First-principles data

Calculations on a neutral lithium interstitial defect in KAuO2 in Cmcm (48-atom cell) with HLE17 yield a net spin moment of the cell of 1 μB and a largest spin moment on one atom of 0.091 μB. Calculations on a germanium-for-arsenic substitution in In6P4AsSb in P3m1 (1 in 4) with PBEsol (remark: doubtful: the moment doesn't fit the electron count, so bands are partly filled on this k-mesh) yield a net spin moment of the cell of 0.552 μB and a largest spin moment on one atom of 0.055 μB.